Simulation summary

C3 Si2 Ti1 in Pmm2 by HSE03 → calculated min. direct gap 2.091 eV
Cd1 Hg1 Mg1 Se4 Zn1 in Pm by GLLB-SC → calculated min. direct gap 1.557 eV
H6O2ICl in R3m, -3% biaxial strain in the (0001) plane, other dimensions held by HSE12s → calculated min. direct gap 5.699 eV
TlHCl2 in R-3m by BEEF-vdW → calculated min. direct gap 3.993 eV
Ba3 Nb2 O9 Sr1 in P-3m1, -2.4% (0001) biaxial strain by M08-SO → calculated min. direct gap 7.512 eV
CdI2-type SiS2 in P-3m1 by PBEsol+D3 → calculated min. direct gap 2.008 eV
Ag2PbSnS2Se2 in C2 by HSE06 → calculated min. direct gap 2.252 eV
Al1 As1 Ga1 In2 P3 in Cm by rVV10 → calculated min. direct gap 0.825 eV
Ba2 Cl2 F1 H1 in P-4m2 by DD-r2SCANH → calculated min. direct gap 6.541 eV
CaWO4 in I41/a, +1.12% shear strain between [110] and [001] by HISS → calculated min. direct gap 6.707 eV, strain energy per atom 0.169 meV per atom, τ 0.373 GPa
alpha-SnS by HSEsol → calculated min. direct gap 1.676 eV; vs expt.: smallest direct gap 1.3 eV (orthorhombic, approximate)
Mg2 S4 Te1 Zn3 in R3m, -0.75% (0001) biaxial strain by HSE06 → calculated min. direct gap 1.107 eV, strain energy per atom 0.952 meV per atom, mean in-plane normal stress in the tension-positive convention -0.900 GPa